DFT results

Formula & Space group & System & Method & Result \\
\hline
L12 VRh3 & - & uniaxial strain ε = +2.4% along [001] & DFT (PBEsol) & density of electronic states g(E) within roughly 0.2 eV on either side of the Fermi level 0.608 states/eV per atom; average band velocity magnitude at EF 4.765 10⁵ m/s; strain energy per atom 7.797 meV/atom; longitudinal stress in uniaxial tension (+) or compression (−) 8.011 GPa \\
tetragonal intermetallic Ti3CuZn2 & P4mm, #99 & - & DFT (PBEsol) & density of electronic states g(E) within roughly 0.2 eV on either side of the Fermi level 0.800 states/eV per atom; spin polarization near the Fermi level -2.47 %; Voigt–Reuss–Hill shear modulus 47.03 GPa; Young's modulus E in the Hill approximation 125.1 GPa; c11 155.6 GPa; c12 88.83 GPa \\
Pt2B & Pnnm & - & DFT (LDA) & density of electronic states g(E) within roughly 0.2 eV on either side of the Fermi level 0.237 states/eV per atom \\
SrTiPd2Al & I-4m2 & on the lattice of SrScPd2Al & rVV10 & density of electronic states g(E) within roughly 0.2 eV on either side of the Fermi level 1.314 states/eV per atom \\
tetragonal intermetallic Ti7Mo & P4/mmm, #123 & - & DFT (r2SCAN) & density of electronic states g(E) within roughly 0.2 eV on either side of the Fermi level 1.850 states/eV per atom \\
tetragonal intermetallic CuAu2Zn & P4/mmm, #123 & - & DFT (PBEsol) & density of electronic states g(E) within roughly 0.2 eV on either side of the Fermi level 0.306 states/eV per atom; Voigt–Reuss–Hill shear modulus 30.77 GPa; Young's modulus E in the Hill approximation 86.69 GPa; c11 204.6 GPa; c12 121.6 GPa; c13 151.4 GPa \\
orthorhombic lanthanum gold germanide (La2AuGe) & Amm2, #38 & lattice parameters set to La2RhGe values & hybrid DFT (HSE06) & density of electronic states g(E) within roughly 0.2 eV on either side of the Fermi level 0.569 states/eV per atom; average band velocity magnitude at EF 4.018 10⁵ m/s \\
Heusler FeCo2Ge & - & uniaxial strain ε = -1.2% along [110] & hybrid DFT (HSE06) & density of electronic states g(E) within roughly 0.2 eV on either side of the Fermi level 0.116 states/eV per atom; spin polarization near the Fermi level 99.94 %; maximum local spin moment 3.308 μ_B; strain energy per atom 1.454 meV/atom; longitudinal stress in uniaxial tension (+) or compression (−) -3.410 GPa \\